Rb2KNaAu4Se2S2 (space group Imm2) / HSE06 / mean Na–neighbor distance (13 nearest neighbors): 3.719 angstrom